Simulation summary

Crystal	Case	Functional	Remark	Result
baddeleyite-type hafnium oxide	Te_O defect, charge +1, spin 1/2, on the O site with 3 Hf at a mean 2.08 Å, about C1 symmetry, nucleus: O with 4 Hf at 2.17 to 2.26 Å, 2.85 Å from the atom with the most spin	r2SCAN on HSE06 geometries	this charge is never the stable one	eQV_zz/h at the ¹⁷O nucleus -0.63 MHz; Voronoi spin population of the atom 0.062 electrons
corundum (alumina)	Os_Al defect, charge +1, spin 1, about C1 symmetry, nucleus: O with 3 Al at 1.85 to 2.00 Å and 1 Os at 1.99 Å, 1.99 Å from the atom with the most spin	hybrid DFT (HSE06)	not fully relaxed; the sign means little, as η is near 1	eQV_zz/h at the ¹⁷O nucleus 3.94 MHz; EFG asymmetry parameter η 0.96